PET-MAD-S 1.6 (machine-learned potential) predicts that In4Al3Sb7 (space group R3m) has a volume of 33 Å³ per atom.
HSE06 gives ScCuNiSn (space group F-43m) a volume of 16 Å³ per atom.
AM05 predicts that CsAlSe3 (space group Cc) has a volume of 34 Å³ per atom.
EAM (force field) gives CuPt3Al8 (space group Pm-3m) a volume of 17 Å³ per atom.